crystal; space group; case; method; ionization potential [eV]
BaAs2; Pc; (001) face, top layer BaAs, then As, from the bulk band edges; r²SCAN+rVV10; 4.06
Ba3SrNb2O9; P-3m1; (01-11) face, top layer BaO, then Ba, from the bulk band edges; HSE06; 4.48